Formula & System & Functional & Remark & Result \\
\hline
bare Rh(111) slab & reaction MoO2Cl2 → MoOCl2* + O* at a full inhibitor layer of butanethiol (bound by BuSH → C4H9S* + ½ H2; 7.0 per nm²), less one molecule per cell,, 0.99 nm² supercell & r2SCAN+rVV10 & an unconfirmed saddle; r2SCAN+rVV10's magnetism here may be an artefact; the reference layer relaxed to a lower form & Mo–O distance between the reacting atoms in the transition state 2.38 angstrom; Mo–Rh distance between the reacting atoms in the transition state 2.95 angstrom; O–Rh distance between the reacting atoms in the transition state 2.01 angstrom \\
bare TiN(100) & reaction [CH3O3S]* + Mo(CO)6 → [CH3O3S]Mo(CO)5* + CO at a full inhibitor layer of methanesulfonic acid (bound by MeSO3H → CH3SO3* + ½ H2; 5.6 per nm²), less one molecule per cell,, 1.78 nm² cell & r2SCAN+rVV10 & - & Mo–O distance between the reacting atoms in the transition state 2.89 angstrom; Mo–C distance between the reacting atoms in the transition state 2.99 angstrom \\
bare W(110) & reaction MoO2Cl2 → MoOCl2* + O* at a full inhibitor layer of butanethiol (bound by BuSH → C4H9S* + ½ H2; 6.1 per nm²), less one molecule per cell,, 1.48 nm² cell & r2SCAN+rVV10 & the reference layer relaxed to a lower form & Mo–O distance between the reacting atoms in the transition state 2.62 angstrom; Mo–W distance between the reacting atoms in the transition state 3.28 angstrom; O–W distance between the reacting atoms in the transition state 2.02 angstrom \\
amorphous Si₃N₄ with 4.3×10¹⁴ cm⁻² NH₂ and 4.3×10¹⁴ cm⁻² NH & reaction [C8H18O3P]* + Mo(CO)6 → [C8H18O3P]Mo(CO)5* + CO at a full inhibitor layer of octylphosphonic acid (bound by OctPO3H2 + NH2* → PC8H18O3* + NH3; 4.3 per nm²), less one molecule per cell,, 1.16 nm² supercell & r2SCAN+rVV10 & one patch of a glass that a learned potential made; the reference layer relaxed to a lower form; the slab has a lower form & Mo–O distance between the reacting atoms in the transition state 3.00 angstrom; Mo–C distance between the reacting atoms in the transition state 2.89 angstrom \\
bare NiSi(010), in the setting Pnma, whose b is the shortest axis & reaction MoO2Cl2 → MoOCl2* + O* at a full inhibitor layer of aniline (bound by aniline → C6H6N* + H*; 2.7 per nm²), 1.13 nm² cell & r2SCAN+rVV10 & the slab has a lower form & Mo–O distance between the reacting atoms in the transition state 2.45 angstrom; Mo–Si distance between the reacting atoms in the transition state 2.83 angstrom; O–Si distance between the reacting atoms in the transition state 1.75 angstrom \\
bare Mo(110) & reaction MoO2Cl2 → MoOCl2* + O* at a full inhibitor layer of pyridine (bound by pyridine → C5H4N* + ½ H2; 4.6 per nm²), 1.54 nm² cell & r2SCAN+rVV10 & other bonds change too; the inhibitors move aside, over an unknown barrier & shorter reacting Mo-O distance at the transition state 2.11 angstrom; d_long(Mo-O) of the reacting pairs at the TS 2.99 angstrom \\
bare TaN(100) (cubic, distorted) & reaction [C2H3O2]* + MoO2Cl2 → Cl* + [C2H3O2]MoO2Cl* at a full inhibitor layer of acetic acid (bound by AcOH → C2H3O2* + ½ H2; 5.2 per nm²), 1.54 nm² supercell & r2SCAN+rVV10 & an unconfirmed saddle; the ideal slab's distortion is peculiar to this cell & Mo–O distance between the reacting atoms in the transition state 2.62 angstrom; Cl–Ta distance between the reacting atoms in the transition state 2.66 angstrom; Mo–Cl distance between the reacting atoms in the transition state 2.36 angstrom; O–Ta distance between the reacting atoms in the transition state 2.38 angstrom \\
a-SiO₂ with a surface OH coverage of 4.1 per nm² & reaction Mo(MeCp)(CO)2(NO) → Mo(MeCp)(CO)(NO)* + CO (Mo(MeCp)(CO)2(NO) = dicarbonyl(methylcyclopentadienyl)(nitrosyl)molybdenum) at a full inhibitor layer of bis(dimethylamino)dimethylsilane (bound by SiMe2(NMe2)2 + H* → SiC4H12N* + C2H7N; 2.1 per nm²), less one molecule per cell,, 1.45 nm² supercell & r2SCAN+rVV10 & one patch of a glass that a learned potential made; the reference layer relaxed to a lower form; the slab has a lower form & Mo–O distance between the reacting atoms in the transition state 2.54 angstrom; Mo–C distance between the reacting atoms in the transition state 2.98 angstrom \\
amorphous Al2O3 with 7.2 OH per nm² & reaction MoCl5 → MoCl4* + Cl* at a full inhibitor layer of phenylphosphonic acid (bound by PhPO3H2 + OH* → PC6H6O3* + H2O; 3.6 per nm²), less one molecule per cell,, 1.11 nm² cell & r2SCAN+rVV10 & an unconfirmed saddle; one patch of a glass that a learned potential made; the reference layer relaxed to a lower form; the slab has a lower form & Mo–O distance between the reacting atoms in the transition state 2.07 angstrom; Cl–Al distance between the reacting atoms in the transition state 2.61 angstrom; Mo–Cl distance between the reacting atoms in the transition state 2.57 angstrom; O–Al distance between the reacting atoms in the transition state 1.82 angstrom \\